Calculations on a free-standing (101) slab of tetragonal (P42/nmc) Hf<sub>0.5</sub>Zr<sub>0.5</sub>O<sub>2</sub> with 3 cation layers (Miller indices referred to a 3.6 × 3.6 × 5.2 Å cell, alternating Hf and Zr planes, 4 H<sub>2</sub>O adsorbed per 45 Å² cell on each surface) with r2SCAN+rVV10 (remark: not checked against measurements; it may have no barrier to the lower form; sensitive to the arrangement of H; only metastable) yield an average nearest-neighbour bond length in cation plane 1 starting from the higher-vacuum-level face of 2.121 Å, an average nearest-neighbour bond length in cation plane 2 starting from the higher-vacuum-level face of 2.140 Å and an average nearest-neighbour bond length in cation plane 3 starting from the higher-vacuum-level face of 2.119 Å.